| Compound | Symmetry | Method | Remark | Result |
|---|---|---|---|---|
| alpha-copper(II) orthovanadate | P1̄, No. 2 | r2SCAN+U | - | position of the strongest infrared absorption line 722 cm⁻¹; IR intensity of the strongest mode 3302 km/mol per formula unit; ΣI_IR/V (all modes) 69.20 km/mol per Å³; fraction of the total IR intensity in the strongest line 31 %; maximum phonon frequency ω_max at the Gamma point (no NAC) 916 cm⁻¹ |
| Ag₄Br₅Cu | R3m, No. 160 | r²SCAN | with a line 95% as strong at 131 cm⁻¹ | position of the strongest infrared absorption line 94 cm⁻¹ |
| La₂NiO₆Zn | R3̄, No. 148 | r2SCAN+U | - | position of the strongest infrared absorption line 597 cm⁻¹; IR intensity of the strongest mode 1905 km/mol per formula unit; ΣI_IR/V (all modes) 70.36 km/mol per Å³; fraction of the total IR intensity in the strongest line 24 %; maximum phonon frequency ω_max at the Gamma point (no NAC) 659 cm⁻¹ |